Crystal  Symmetry  Case  Method  Remark  Work function Φ [eV]
HfTaSnSe6  Cm  isolated sheet, 1 ML  r2SCAN+D3(BJ)-ATM+SOC  doubtful  5.33
ScNiP (100) surface  Pnma  9.4 Å thin film  r2SCAN meta-GGA  -  4.60